Simulation summary

1. PbTe (space group #194): PET-MAD-S 1.6 (machine-learned potential) bulk modulus K 39 GPa [experiment: PbTe (NaCl-type, Fm-3m): bulk modulus 39.76 GPa (298 K, adiabatic)]